{"formula": "initially clean, unterminated 4H-SiC(112̄0) after adsorbing 22.4 nm⁻² of H", "case": "removal of one surface atom as SiH3(g), 1.07 nm² cell", "xc": "RPBE//r2SCAN+rVV10", "remark": "not checked against measurements; a rebuilt layer, which a real surface needn't reach; an upper bound", "energy required for removal at the least strongly held site found, any ligands being taken from the surface [eV]": 2.72}
{"formula": "amorphous Si₃N₄ terminated with 4.3 F atoms and 4.3 NH groups per nm²", "case": "etch step (*N)3SiF + FNO(g) → (*N)2SiF2 + *N(NO) (FNO breaking the Si-N back bond), at the Si that starts bonded to F at 1.58, N at 1.73, N at 1.77 and N at 1.80 Å, whose 1.77 Å bond breaks, 1.16 nm² cell", "xc": "transition-state theory on HSE06-D3(BJ)//r2SCAN+rVV10", "remark": "r2SCAN+rVV10 missed its lab check on barriers; a lower path may exist; its edge-sharing tetrahedra may be unusually reactive; one patch of a glass that a learned potential made; one site of one small amorphous model; the saddle may be that of another motion; the surface is metastable, as it has a lower form", "log10 reaction rate (s⁻¹ per free site, from gas, 1 Torr, 25 °C)": -8.1, "log10 reaction rate (s⁻¹ per free site, from gas, 1 Torr, 250 °C)": -4.3, "log10 reaction rate (s⁻¹ per free site, from gas, 1 Torr, 600 °C)": -2.1, "decadic logarithm of the barrier-crossing rate constant in s⁻¹ from the adsorbed state at 25 °C": -2.4, "decadic logarithm of the barrier-crossing rate constant in s⁻¹ from the adsorbed state at 250 °C": 3.4, "decadic logarithm of the barrier-crossing rate constant in s⁻¹ from the adsorbed state at 600 °C": 6.6}
{"formula": "GaN in the NaCl (B1) structure containing 16.7% calcium and 16.7% tin on the metal sites", "case": "stress-free, one quasi-random Ga32Ca8Sn8N48 cell", "xc": "r2SCAN+rVV10", "Bader charge of Ga (average) [e]": 1.63, "Bader charge of Sn (average) [e]": 2.12, "Bader charge of Ca (average) [e]": 1.48, "Bader charge of N (average) [e]": -1.69}
{"formula": "Al(N(CH3)2)Cp adsorbed on Al/Cu-terminated η2-CuAl(001) (axes b < c < a)", "xc": "RPBE//rev-vdW-DF2", "remark": "the same calculation in rev-vdW-DF2 missed its lab check", "ΔEf [Al(s), CH₄(g), NH₃(g), H₂(g) reference] [eV]": 8.01}
{"formula": "the reaction Mo(CO)2* → Mo(CO)* + CO* on Mo(110) precovered with 11.6 C per nm²", "case": "1.12 nm² cell", "xc": "rev-vdW-DF2", "remark": "this method missed its lab check on clean surfaces' barriers; the layer has a lower arrangement that the search missed; the surface itself rearranges; counts from the reactant's rearranged layer; the search may have missed a lower arrangement of the layer; may include a further rebuilding of the surface; the clean surface's value is doubtful", "ETS(covered) − ETS(clean), both relative to the gas phase [eV]": -0.01}
{"formula": "Si-rich a-SiN:H with 13 at.% H (Si₅₂N₅₆H₁₆ model)", "case": "reaction Si-H + H2 → Si-H + H2 of one molecule with one Si-H bond, at one 1.5 Å bond picked for a low transition state, with the attacked Si bonded to 1 H, 1 N and 2 Si, and the leaving H to 1 Si", "xc": "r2SCAN+rVV10", "remark": "the glass is a bond-switching model", "theoretical supercell bandgap at the Γ point prior to insertion of the molecule [eV]": 2.65, "theoretical supercell band gap at Γ with the unreacted molecule nearby [eV]": 2.77}
{"formula": "m-zirconium oxide", "case": "complex formed by a C dopant on an O site and a Ti dopant on a Zr site, charge +2, on the O site with 3 Zr at 2.05 to 2.16 Å", "xc": "r2SCAN meta-GGA", "q_Bader(O) for one atom 3.5 Å from the defect center [e]": -1.36, "q_Bader(Zr) for one atom 4.1 Å from the defect center [e]": 2.67, "q_Bader(O) for one atom 4.2 Å from the defect center [e]": -1.35}
{"formula": "gaseous ZrCl2(OH)2", "case": "name: dichlorodihydroxozirconium", "xc": "binary-encounter-Bethe (BEB) theory on G0W0 levels//ωB97X-D3(BJ)", "remark": "not checked against measurements", "maximum total EI cross section [Å²]": 15.1, "electron energy at which the ionization cross section peaks [eV]": 76}
{"formula": "SiICH₃ adsorbed on tetragonal MoSi₂(110) with mixed Mo/Si termination", "xc": "rev-vdW-DF2", "remark": "some starts fell apart, so it may be short-lived", "adsorbate net charge from Bader charge analysis [e]": -0.21, "work function change upon adsorption at one adsorbate per 1.25 nm² [eV]": -0.09, "highest harmonic vibrational frequency of the adsorbate [cm⁻¹]": 3032}
{"formula": "amorphous InGaO_x (In/Ga = 1/2)", "case": "O atom (bonded to 3 Ga; 3.23 Å from the defect) at interstitial H (charge +1; as a hydroxyl; nearest metals Ga at 2.6 Å, Ga at 2.6 Å, Ga at 2.7 Å, Ga at 3.1 Å and In at 3.3 Å)", "xc": "LAK on r2SCAN geometries", "remark": "such values missed their lab check; a learned potential made the glass; includes a lasting rearrangement of the glass", "¹⁷O NMR quadrupolar coupling parameter C_Q [MHz]": 4.98}
{"formula": "substrate-free film of 6 cation layers cut parallel to (101̄0) from a wurtzite-type ZnO crystal (P63mc)", "case": "2×1 cell, bare, doped with 1 Ca for Zn per 34 Å² cell, dopants in the outermost cation layer", "xc": "PBEsol on r2SCAN+rVV10 geometries", "remark": "not checked against measurements", "solution energy (taking up rock-salt CaO and giving off wurtzite ZnO) [eV per Ca]": 0.087, "change in vacuum-level offset upon doping (face nearer the dopants minus far face) [eV]": -1.96}
{"formula": "CHC(O)O* on Rh(100)", "xc": "RPBE//rev-vdW-DF2", "remark": "the same calculation in rev-vdW-DF2 missed its lab check", "E_form (ref. CH₄(g), H₂O(g), H₂(g)) [eV]": 3.69}
{"formula": "NF₃ over chlorinated rutile TiO₂(110) bearing Cl at 2.6 nm⁻² in terminal and 2.6 nm⁻² in bridging sites", "case": "coverage 0.87 per nm², intact", "xc": "RPBE-D3//r2SCAN+rVV10", "remark": "not checked against measurements; depends on the slab's thickness", "adsorption energy E_ads (negative = exothermic) [eV]": -0.15}
{"formula": "[MoO₂(C₂H₂O₄)(C₂O₄)(OH)]⁻ + C₂H₂O₄ = [MoO₂(C₂HO₄)(C₂H₂O₄)(C₂O₄)]⁻ + H₂O (aqueous)", "case": "ligand, in any protonation state: oxalate", "xc": "PBE0-D3(BJ)/SMD//B3LYP-D4 with no outer waters", "remark": "not checked against measurements, and ωB97M-V/SMD's mean absolute error on binding constants is 9.3 log units", "decimal logarithm of the equilibrium constant K at 25 °C": -2.8}
{"formula": "zircon-type ZrSiO₄", "case": "complex formed by a La dopant on a Zr site and an O-site vacancy, charge -2, spin 1/2, about Cs symmetry, nucleus: Si with 3 O at 1.69 to 1.72 Å, 3.03 Å from the atom with the most spin", "xc": "PBEsol on HSE06 geometries", "Voronoi atomic spin population ρ [electrons]": 0.097}
{"formula": "amorphous In2O3", "case": "H atom (neighbours In at 1.86 Å (which has 5 O), In at 1.93 Å (5 O); nearest O at 2.47 and 2.51 Å) at an O vacancy with one H 3.3 Å away (charge 0; as H on metal; the missing O was bonded to 3 In; the metals nearest to the vacant site are In at 1.6 Å, In at 2.1 Å, In at 2.4 Å, In at 3.1 Å and In at 3.8 Å)", "xc": "LAK on r2SCAN geometries", "remark": "not checked against measurements; a learned potential made the glass; this form is never the stable one in HSE06", "isotropic part of the ¹H hyperfine tensor [MHz]": 9.7, "¹H hyperfine coupling tensor principal component (smallest in magnitude) [MHz]": 8.7, "principal hyperfine parameter Aii of ¹H (second largest in magnitude) [MHz]": 9.0, "¹H A-tensor principal value (largest by absolute value) [MHz]": 11.4}
{"formula": "divanadium nitride", "sg": "P3̄1m, no. 162", "case": "Fe hopping between interstitial positions", "xc": "r2SCAN meta-GGA", "iron Bader net charge in the minimum-energy state [e]": -1.18, "local magnetic moment on Fe in the most stable configuration [μB]": 0, "defect relaxation volume in the ground state [Å³]": 12.9, "shortest Fe-V distance in the lowest-energy state [Å]": 2.02}
{"formula": "bare (110) face of GaAs", "case": "Ga atom (bonded to 3 C, and to As of the surface) of intact adsorbed GaMe3, coverage 0.74 per nm²", "xc": "r2SCAN ΔSCF on r2SCAN+rVV10 geometries", "remark": "its lab check passed, but had no case like this; its calibration, in a metal, may not carry over; at best metastable, as a reacted form is lower", "Ga 2p3/2 BE (vs. E_vac of the adsorbate-free surface, one-point calibration to experiment) [eV]": 1121.02}
{"formula": "P_In point defect near the interface of a coherent In₀.₅Ga₀.₅As epilayer on InP(001)", "case": "6.8 Å into the InP from interface 1, at a site bonded to 4 P", "xc": "TASK", "remark": "one site in one model; shallow levels aren't counted", "stable defect charge at EF − EV = 0, with EV that of In₀.₅Ga₀.₅As [e]": 2, "thermodynamically stable charge state at EF = E_CBM in In₀.₅Ga₀.₅As [e]": 0.00}
{"formula": "Zr–O bond cleavage in Zr(OH)₃-OZr(OH)₃ (ZrO₂ cluster model) by HF₂⁻ and NH₄⁺ in aqueous solution", "case": "3 further explicit waters, etchant at 1 mol/L, its parts already together, a path on which the metal first binds the new group", "xc": "r2SCAN-D4/SMD//B3LYP-D4", "remark": "this method missed its lab check; includes the metal's uptake of water; the metal may hold too few waters; forms with a further bridge, which can be much lower, were left out", "product-complex free energy at 25 °C, referenced to the free reactants [kJ mol⁻¹]": -125.9}
{"formula": "diffusion of the interstitial C along the coincidence interface of Al3Sc(111) with Si-terminated 3C-SiC(111)", "case": "matched at 4:13 surface cells, rotated by 13.9°, SiC strained by 4.1% and 4.1%", "xc": "r2SCAN meta-GGA", "remark": "this method missed its lab check; an idealized interface", "defect segregation energy with respect to bulk Al₃Sc (negative = bound) [eV]": -0.77}
{"formula": "α-cristobalite SiO₂(101) surface with 2.4 OSi(CH3)3 and 2.4 OH groups per nm²", "case": "Si atom (in F2Si; bonded to 2 F, and to C and Si of the surface) of reacted SiF2 (turned into CH3F2Si (with CH3 from the slab, on Si)), coverage 0.61 per nm²", "xc": "r2SCAN on r2SCAN+rVV10 geometries", "remark": "one of several forms of this termination; other products may be lower", "Bader charge on Si in the ground state [e]": 2.05, "q_Bader(Si) with the core hole (hole charge included) [e]": 1.71, "core-hole-induced increase in the adsorbate's Bader electron count (overestimates CT)": 1.09}
{"formula": "MgAl₂O₄ glass", "case": "one N2 molecule, at one cell's bottleneck, in a ring of 4 Al, 1 Mg and 5 O atoms, centred 1.09 Å from the nearest atom of the undisturbed glass, closest contact N to Mg 2.26 Å", "xc": "r2SCAN+rVV10", "remark": "not checked against measurements; a learned potential made the glass; bonds of the glass change; a lower path may be missing", "overall permeation barrier along the optimal minimum-energy path (MEP) through the glass, referenced to the isolated gas species [eV]": 4.43, "diffusion barrier (highest point on the lowest-barrier path through the glass, relative to the lowest-energy site) [eV]": 2.57, "ZPVE contribution to the permeation energy barrier [eV]": 0.07}
{"formula": "bismuth adatom on tantalum (100)", "xc": "r2SCAN+rVV10", "nearest-neighbor Ta distance at the lowest-energy site [Å]": 2.95, "Δz from the clean surface's topmost atom, at the most stable binding site [Å]": 1.76, "q_Bader at the most stable adsorption site [e]": -0.87, "magnitude of the adatom's Hirshfeld magnetic moment (spin only) at the lowest-energy site [μB]": 0.00}